Computed values

| Compound | Symmetry | Case | Method | Remark | Result |
|---|---|---|---|---|---|
| SnMoS4 | P21/m | -1% biaxial strain in the (001) plane | PBE+D3(BJ) | - | first-shell Mo bond distance (max.) 2.898 Å; strain perpendicular to the (001) plane 0.792 % |
| Mo₃S₈W | Pmm2 | -0.8% isotropic strain within the (010) plane | PBE+D3(BJ) | - | first-shell Mo bond distance (max.) 2.400 Å; strain perpendicular to the (010) plane 0.277 % |
| Cd₂MoO₇Si | Cm | uniaxial [010] strain of -3% | DFT (PBEsol) | - | first-shell Mo bond distance (max.) 1.831 Å; mean transverse strain ε_trans 0.972 % |
| WMo3Te8 | Imm2 | - | rev-vdW-DF2 | - | first-shell Mo bond distance (max.) 2.734 Å |
| Mo₂SeTe₇W₂ | Pm | uniaxial [010] strain of -1% | rev-vdW-DF2 | - | first-shell Mo bond distance (max.) 2.748 Å; mean transverse strain ε_trans 0.190 % |
| Mo₂NbSe₈W | Pmm2 | -1.6% isotropic strain within the (010) plane | PBE+D3(BJ) | - | first-shell Mo bond distance (max.) 2.525 Å; strain perpendicular to the (010) plane 0.662 % |
| W2MoSi6 | C222 | +3% uniaxial strain along [100] | DFT (PBEsol) | - | first-shell Mo bond distance (max.) 2.690 Å; mean transverse strain ε_trans -0.534 % |
| MoO₆Re | Pmm2 | - | DFT (PBEsol) | - | first-shell Mo bond distance (max.) 2.034 Å |
| Al₄MoNb | P2 | at 7.5 GPa | DFT (PBE) | - | first-shell Mo bond distance (max.) 3.101 Å; volumetric change -5.081 % |
| Mo₂W | Fmmm | uniaxial [001] strain of +4.5% | DFT (PBEsol) | - | first-shell Mo bond distance (max.) 2.791 Å; mean transverse strain ε_trans -1.259 % |
| molybdenum(VI) oxide (MoO₃) | - | 2D form, +2% equibiaxial in-plane strain | DFT (PBEsol) | doubtful | first-shell Mo bond distance (max.) 2.196 Å |
| Mo₃N₄Ti | P2/m | +1.6% isotropic strain within the (001) plane | r2SCAN meta-GGA | - | first-shell Mo bond distance (max.) 2.209 Å; strain perpendicular to the (001) plane -0.780 % |
| WMo3Se8 | Pmm2 | - | rev-vdW-DF2 | - | first-shell Mo bond distance (max.) 2.545 Å |
| Cr₃Mo₂N₆W | Cm | uniaxial [010] strain of -1% | DFT (PBEsol) | - | first-shell Mo bond distance (max.) 2.173 Å; mean transverse strain ε_trans 0.241 % |
| Ge₈Mo₃Ti | Pm | uniaxial [100] strain of -2% | DFT (PBEsol) | - | first-shell Mo bond distance (max.) 2.890 Å; mean transverse strain ε_trans 0.536 % |
| MoPt2Si3 | Pmc21 | +2% biaxial strain in the (001) plane | DFT (PBEsol) | - | first-shell Mo bond distance (max.) 2.964 Å; strain perpendicular to the (001) plane -1.218 % |
| GaMo₄S₄Se₄ | Cm | uniaxial [001] strain of -2.25% | DFT (PBEsol) | - | first-shell Mo bond distance (max.) 2.911 Å; mean transverse strain ε_trans 0.633 % |
| MoO₈V₃ | Cm | at 9 GPa | r2SCAN meta-GGA | - | first-shell Mo bond distance (max.) 2.147 Å; volumetric change -4.283 % |
| W5Mo3 | P2 | at 12 GPa | r2SCAN meta-GGA | - | first-shell Mo bond distance (max.) 2.712 Å; volumetric change -3.611 % |
| Mo₂S₄Se₂W | Cm | uniaxial [010] strain of +1.5% | PBE+D3(BJ) | - | first-shell Mo bond distance (max.) 2.534 Å; mean transverse strain ε_trans -0.332 % |
| WMoGe2Si2 | Cm | -1% biaxial strain in the (010) plane | DFT (PBE) | - | first-shell Mo bond distance (max.) 2.728 Å; strain perpendicular to the (010) plane 0.548 % |
| FeMoSi2 | P21 | -1% biaxial strain in the (001) plane | DFT (PBEsol) | - | first-shell Mo bond distance (max.) 2.925 Å; strain perpendicular to the (001) plane 1.103 % |
| MoN₅W₄ | Amm2 | uniaxial [010] strain of -1% | DFT (PBE) | - | first-shell Mo bond distance (max.) 2.241 Å; mean transverse strain ε_trans 0.233 % |
| WMoSe4 | Pmma | +1% biaxial strain in the (001) plane | PBE+D3(BJ) | - | first-shell Mo bond distance (max.) 2.535 Å; strain perpendicular to the (001) plane -0.262 % |